According to r2SCAN+rVV10, the reaction Al* + 3 F* + 2 H2(g) → Al vacancy + AlH2F(g) + 2 HF(g) at a top Al atom (originally bonded to 6 F) on 6-fold site of α-AlF3(01-12) (A = 1.92 nm² per surface cell) (remark: this method missed its lab check on which materials etch) has an overall reaction energy per atom removed of 9.23 eV.